Simulation summary

ordered GeS0.375Se0.625 (#1) by evGW0@r2SCAN -> calculated largest gap near EF 1.456 eV, calculated HOMO-LUMO energy gap ΔEHL 1.456 eV
FrK2H3 (#164), (11-20) face, film 8.3 angstroms in thickness by HSE06 hybrid DFT -> CBM depth below vacuum 0.79 eV
Al4PAsSb2 (#156), (11-20) face, film 10.3 angstroms in thickness by optB88-vdW -> CBM depth below vacuum 3.89 eV
ordered AlP0.5As0.5 (#29), S-for-As substitution (S_As), on 1 of 8 sublattice sites by r2SCAN meta-GGA -> unit-cell parameter a 6.813 Å, length of lattice vector b 6.829 Å, unit-cell edge length c 6.833 Å, mean distance between the dopant and its 4 nearest neighbours 2.479 Å, volumetric strain based on volume per atom -0.753 %
BaTiNiAs2 (I-4m2) by r2SCANh -> calculated largest gap near EF 0.450 eV, calculated HOMO-LUMO energy gap ΔEHL 0.450 eV
PdSnSe3, P substituting for Se (next to 3 Pd) in a sheet, 1 in 12 by PET-OMat-S (machine-learned potential) -> substitution energy 0.45 eV
NbAu2Ag (#123), (110) face, film 4.1 angstroms in thickness by rMS-RPBEl (remark: doubtful: it includes the strain energy of another functional's geometry) -> surface energy γ 1.40 J/m2
Mg2NiCu (#225), Au-for-Cu substitution (Au_Cu), on 1 of 8 sublattice sites by MACE-MPA-0 (machine-learned potential) -> substitution energy -0.94 eV
Zr2Sc16As6P9S3 (#2), intermediate pair configuration by r2SCAN meta-GGA -> shortest Zr–Zr distance 5.139 Å
TiTaW4 (#65), Hf-for-Ti substitution (Hf_Ti), on 1 of 6 sublattice sites by GAM -> mean density of states in a window of roughly ±0.4 eV centred on EF 0.765 states/eV per atom
Ge7C (#160), neutral Ge-site vacancy (V_Ge) (site 1 of 3), -1.6% biaxial (111) strain, 32-atom supercell, Ge-rich conditions by DFT-LDA (remark: doubtful: it includes the strain energy of another functional's geometry) -> defect formation enthalpy ΔHf 2.03 eV
Hf5ZrP2As2 (Amm2) by PET-OMat-S (machine-learned potential) (remark: doubtful: it relaxed to a cell whose proportions differ from the given one's by over 8%) -> aggregate shear-wave velocity VS 1.936 km/s, elastic Debye temperature θD 240.4 K
Ga3AlB4N8 (#156) by DFT (PBEsol) -> VRH shear modulus G 137.8 GPa, polycrystalline Young's modulus (Hill) 349.0 GPa, c11 408.3 GPa, c12 172.6 GPa
KFeMo2O8 (#164), (10-10) face, film 14.8 angstroms in thickness by LDA+U -> CBM depth below vacuum 4.88 eV
Ta15Sc2Nb13C15 (#8), well-separated dopants by HSE06 hybrid DFT (remark: doubtful: it includes the strain energy of another functional's geometry) -> pair interaction energy (negative = attractive) -0.030 eV
La2Sc (#155), (10-10) face, film 7.1 angstroms in thickness by DFT (PBEsol) -> mean density of states in a window of roughly ±0.2 eV centred on EF 1.695 states/eV per atom
YV6Sn6 (#191), In-for-Sn substitution (In_Sn) (6-fold site), dopant: In, 5.56% by DFT-LDA -> mean density of states in a window of roughly ±0.4 eV centred on EF 0.637 states/eV per atom
Ag4Cu3 (#107), (100) face, film 5.6 angstroms in thickness by r2SCAN+SOC (remark: doubtful: the cells may differ in a second way, such as a distortion that only some of them made, so their differences needn't come from the stated change) -> vacuum work function 4.38 eV
VZnHgGa (Pmmm) by DFT (PBEsol) -> mean density of states in a window of roughly ±0.4 eV centred on EF 0.636 states/eV per atom, VRH shear modulus G 59.66 GPa, polycrystalline Young's modulus (Hill) 154.9 GPa, mixing enthalpy with respect to P4/mmm VZn2Ga and P4/mmm VHg2Ga 16.51 meV/atom, Poisson's ratio (Voigt–Reuss–Hill average) 0.298, aggregate compressional wave velocity VP 4.457 km/s
AgCrTe2 (#166), (11-20) face, film 7.9 angstroms in thickness by MGGAC -> CBM depth below vacuum 5.17 eV
Nb4CrN5 (#87), (100) face, film 6.9 angstroms in thickness by r2SCAN meta-GGA -> surface energy γ 1.59 J/m2
NaCl-type BaO, Gd-for-Ba substitution (Gd_Ba), on 1 of 16 sublattice sites by DFT (PBEsol) (remark: doubtful) -> M_tot per cell 6.222 Bohr magnetons, largest atomic spin magnetic moment 6.870 Bohr magnetons
HfTe, (11-20)-oriented film, around 7 angstroms thick, outermost tellurium swapped out for sulfur by DFT (PBEsol) -> mean density of states in a window of roughly ±0.2 eV centred on EF 0.518 states/eV per atom
YbPd2 (#227) by DFT (PBEsol) (remark: doubtful: two programs disagree under PBEsol) -> mean density of states in a window of roughly ±0.4 eV centred on EF 5.261 states/eV per atom